Computed values

| Formula | Space group | System | Method | Remark | Result |
|---|---|---|---|---|---|
| second transition state in the aqueous cleavage of the Ge-H bond of Ge(SiH3)3-H (a cluster model of SiGe) by NH2O⁻ | - | 3 further explicit waters, etchant at 1 mol/L, associative path; at this point: Ge-H breaks and H transfer | B3LYP-D4/C-PCM | - | Ge-H bond distance (bond to the leaving group) 2.252 Å; imaginary frequency magnitude 707 cm-1 |
| La3Cd2As6 | C2/m | r2SCAN structure, axes b < c < a | HSE06 | - | mean Fermi velocity vF 14.0 ×10⁵ m/s |
| formation of CHCCC* and H* from adsorbed CH2CCC on (010)-oriented ScSi with Sc/Si surface termination (Miller indices for c < a < b) | - | - | optB88-vdW//rev-vdW-DF2 | the same calculation in rev-vdW-DF2 missed its lab check | forward barrier Ea,fwd, referenced to the adsorbed reactant 1.10 eV |
| HfSiO4 | I41/amd, No. 141 | Y-on-Hf substitution, charge 0, spin 1/2, about C1 symmetry, nucleus: Hf with 8 O at 2.04 to 2.29 Å, 2.11 Å from the atom with the most spin | HSE06 | the defect's images may have set the spin's place; the isotropic part lacks core polarization | smallest-magnitude principal value of the ¹⁷⁷Hf hyperfine tensor -17.1 MHz; intermediate-magnitude principal value of the ¹⁷⁷Hf hyperfine tensor -17.8 MHz; largest-magnitude principal value of the ¹⁷⁷Hf hyperfine tensor -19.5 MHz |